First-principles data

crystal	symmetry	functional	formation energy from the elements [eV atom⁻¹]
Mn2WB4	Immm	DFT (r2SCAN)	-0.39
AlMn2Li	F-43m	DFT (r2SCAN)	-0.17
Th4In2Fe2GePO10	P4mm	r2SCANh	-2.79
Ti4Cr2Al2Sr7Si2O17	I4/mmm	DFT (r2SCAN)	-2.89
Sn3LaSi3	R-3	DFT (r2SCAN)	-0.29
TaSc2LiN4	Pbca	DFT (r2SCAN)	-1.70
Mn3CaGe	I4/mmm	DFT (r2SCAN)	-0.31
ZrIn2BaSe6	C2/m	DFT (r2SCAN)	-1.27
Sn2OS3	P21/m	r2SCAN+rVV10	-0.79
MgNb2N4	R-3m	DFT (r2SCAN)	-0.97
MnGa2Al	P-1	DFT (r2SCAN)	-0.08
RbNbO3	R3m	DFT (r2SCAN)	-2.70